With r²SCAN, we obtain for a (100) slab of BaHfW<sub>2</sub>O<sub>6</sub> (Amm2, orthorhombic) a surface formation energy of 0.98 J/m^2.
Calculations on a (001) slab of CdBe<sub>3</sub>Se<sub>4</sub> (P2<sub>1</sub>, monoclinic) with r2SCAN+rVV10 yield a surface formation energy of 0.57 J/m^2.
With r²SCAN, we obtain for a (051) slab of MoPt2-type VPt<sub>2</sub> (Immm, orthorhombic) a surface formation energy of 2.20 J/m^2.
Calculations on the (113) surface of La4Cu2Te3 (C2/m) with GGA-PBEsol yield a surface formation energy of 0.65 J/m^2.
Calculations on a (210) slab of Sc<sub>2</sub>Os (Pnma, orthorhombic) with r²SCAN yield a surface formation energy of 1.43 J/m^2.
With r²SCAN, we obtain for a (100) slab of Y<sub>3</sub>AsS<sub>3</sub> (I4<sub>1</sub>32, cubic) a surface formation energy of 0.60 J/m^2.
Calculations on a (221) slab of NaCl-type silver iodide with r2SCAN+rVV10 (remark: perhaps lowered by a distortion) yield a surface formation energy of 0.26 J/m^2.
With r²SCAN, we obtain for a (10-14) slab of Ge<sub>2</sub>(CN<sub>2</sub>)<sub>3</sub> (R-3c, rhombohedral) a surface formation energy of 0.16 J/m^2.
Calculations on the (010) surface of SrZn12 (Ima2) with r²SCAN yield a surface formation energy of 0.85 J/m^2.
With GGA-PBEsol, we obtain for the (100) surface of YbRh2Ge2 (P4/nmm) a surface formation energy of 1.39 J/m^2.
With r²SCAN, we obtain for the (1-10) surface of Ba12Sr4Ca7Mo8O45(BO3) (P1) (remark: perhaps lowered by a distortion) a surface formation energy of 0.91 J/m^2.
With r²SCAN, we obtain for a (101) slab of Mg<sub>2</sub>Si<sub>2</sub>As<sub>3</sub>P (C2, monoclinic) a surface formation energy of 0.79 J/m^2.
With r²SCAN, we obtain for a (111) slab of TiIr<sub>7</sub> (Fm-3m, cubic) a surface formation energy of 2.54 J/m^2.
With r²SCAN, we obtain for the (130) surface of HfW2B3 (Cmcm) a surface formation energy of 2.91 J/m^2.
With r²SCAN, we obtain for the (100) surface of Nb4SiSeS3 (I4/mcm) a surface formation energy of 0.01 J/m^2.
With r²SCAN, we obtain for a (100) slab of Al<sub>2</sub>SeO<sub>6</sub> (P4<sub>2</sub>/mnm, tetragonal) a surface formation energy of 1.25 J/m^2.